Calculated properties

Crystal; Space group; Case; Functional; Remark; Result
hexagonal NbSiC₂(10-10) surface; P6₃mc, #186; 13.8 Å film; r²SCAN+rVV10; -; density of states within about 0.2 eV of the Fermi level 0.255 states/eV per atom
BaScGeSi; Amm2; (010) surface, 6.4 Å film; PBE; -; density of states within about 0.2 eV of the Fermi level 1.126 states/eV per atom
tetragonal intermetallic CuZnAl₄(100) surface; I422, #97; 12.2 Å film; PBEsol; -; density of states within about 0.2 eV of the Fermi level 0.391 states/eV per atom
cubic Sn; Ia-3, #206; -; r²SCAN; doubtful; density of states within about 0.2 eV of the Fermi level 0.263 states/eV per atom
orthorhombic HfPtGe₂ (hafnium platinum germanide); Pmn2₁, #31; (100)-oriented surface, 7.6 Å film; PBEsol; -; density of states within about 0.2 eV of the Fermi level 0.558 states/eV per atom
rhombohedral Sb(0001) surface; -; 7.4 Å film; PBEsol; -; density of states within about 0.2 eV of the Fermi level 0.122 states/eV per atom
MnCu2; P-3m1; (0001) surface, 18.7 Å film; PBE; doubtful; density of states within about 0.2 eV of the Fermi level 1.222 states/eV per atom
rock-salt TiN; Fm-3m; -; PBE; -; "density of states within about 0.2 eV of the Fermi level 0.408 states/eV per atom; mean Fermi velocity 7.222 10⁵ m/s"
Fe; Fm-3m; (111) surface, 7.9 Å film; r²SCAN; doubtful; density of states within about 0.2 eV of the Fermi level 2.216 states/eV per atom
HfTiS2Se2; P2/m; -; WC; -; density of states within about 0.2 eV of the Fermi level 0.120 states/eV per atom
MnP-type CrP; Pnma, #62; -; WC; -; density of states within about 0.2 eV of the Fermi level 0.878 states/eV per atom
tetragonal HfTi₂N₂O(110) surface; I4mm, #107; 6.5 Å film; PBEsol; -; density of states within about 0.2 eV of the Fermi level 0.495 states/eV per atom
Heusler Ni₂MnSn(110) surface; Fm-3m, #225; 4.2 Å film; PBE; -; "density of states within about 0.2 eV of the Fermi level 0.699 states/eV per atom; spin polarisation near the Fermi level -14.50 %; largest spin moment on one atom 3.955 μB"
orthorhombic Pt₂Ge₃ (platinum germanide); Pnma, #62; (001)-oriented surface, 9.3 Å film; PBE; -; density of states within about 0.2 eV of the Fermi level 0.340 states/eV per atom
Nb2Mo3; -; (100) film, about 13 Å thick ({211} on the underlying cubic axes), with Ta for the outermost Mo; PBE; -; density of states within about 0.2 eV of the Fermi level 0.871 states/eV per atom
hexagonal W₂CSi(11-20) surface; P-6m2, #187; 7.4 Å film; PBEsol; -; density of states within about 0.2 eV of the Fermi level 0.481 states/eV per atom
tetragonal KNi₂Se₂ (potassium nickel selenide); I4/mmm, #139; -; LDA; -; density of states within about 0.2 eV of the Fermi level 1.063 states/eV per atom
monoclinic intermetallic Hf₄PtCd(100) surface; C2/m, #12; 5.8 Å film; r²SCAN; -; density of states within about 0.2 eV of the Fermi level 1.966 states/eV per atom
hexagonal ZrN (zirconium nitride); P6₃/mmc, #194; (10-10)-oriented surface, 5.5 Å film; LDA; -; density of states within about 0.2 eV of the Fermi level 0.470 states/eV per atom
tetragonal TiMoN (titanium molybdenum nitride); I4₁md, #109; (110)-oriented surface, 7.4 Å film; PBE; -; density of states within about 0.2 eV of the Fermi level 0.832 states/eV per atom
Ti; -; (10-10) film, about 11 Å thick, with Ta for the outermost Ti; PBE; -; density of states within about 0.2 eV of the Fermi level 1.291 states/eV per atom
delta′-NbN; P63/mmc; (10-10) surface, 7.7 Å film; PBE; -; density of states within about 0.2 eV of the Fermi level 0.470 states/eV per atom
intermetallic AuCuSn₂; -; (010) film, about 11 Å thick ({0001} on the underlying hexagonal axes), with Si for the outermost Sn; PBE; -; density of states within about 0.2 eV of the Fermi level 0.478 states/eV per atom
cubic TiTe₂ (titanium telluride); Fd-3m, #227; (001)-oriented surface, 5.4 Å film; PBE; doubtful; density of states within about 0.2 eV of the Fermi level 0.162 states/eV per atom